First-principles data

According to DFT (r2SCAN), Cd5(AsO4)3Cl [P63/m] has a single-crystal elastic constant C11 of 128 GPa, a single-crystal elastic constant C12 of 61.6 GPa, a single-crystal elastic constant C13 of 78.1 GPa, a single-crystal elastic constant C33 of 184 GPa and a single-crystal elastic constant C44 of 26.1 GPa. At the DFT (r2SCAN) level, SrCdAsH [P63mc] shows an energy separation between the two highest valence bands of 0.00 eV. According to DFT (r2SCAN), NaTlZn2F6 [P4/mmm, no. 123] has an energy separation between the two highest valence bands of 0.10 eV. At the r2SCAN + spin-orbit coupling level, C2H12BI3N2 [P21/m, no. 11] shows a VB spin splitting of 0.00 meV, a coefficient α of the SOC-induced valence-band spin splitting of 0.00 eV Å, a spin splitting of the conduction band of 0.00 meV and a conduction band spin splitting parameter αc of 0.00 eV Å. At the DFT (r2SCAN) level, V2MnCo3Ga2 [Pn-3m, no. 224] shows a volume-normalized absorption cross section of a small nanosphere in water (400–700 nm) of 7.7 μm²/μm³ and a volume-normalized absorption cross section of a small nanosphere in water (700–1350 nm) of 3.5 μm²/μm³. At the DFT (r2SCAN) level, Sc6Pt2O [P21/c, no. 14] shows a Bader volume averaged over Sc sites of 13.3 Å3, a Bader volume averaged over Pt sites of 37.1 Å3 and a Bader volume averaged over O sites of 12.7 Å3. At the r2SCAN+U level, Sr6MnO8 [Fm-3m, no. 225] shows an average volume per atom of 16.6 Å^3/atom. According to hybrid DFT (HSE06), C8H12S2 [Cmce, no. 64] has a calculated minimum direct band gap of 4.28 eV and a bandgap calculated with spin–orbit coupling (SOC) of 4.28 eV.